Calculated properties

niobium oxytrifluoride [Cm, #8] was studied in r2SCAN+rVV10, where its static ε_r equals 15.7.

LiNa₂SbS₄ [I-42m, #121] was studied in r2SCAN, where its static ε_r equals 16.6.

Within r2SCAN+rVV10, cesium hexafluorohafnate [P-3m1, #164] is found to have a static ε_r of 6.7.

Within HSE06, BaLa2O4 [Pnma] is found to have a static ε_r of 31.1.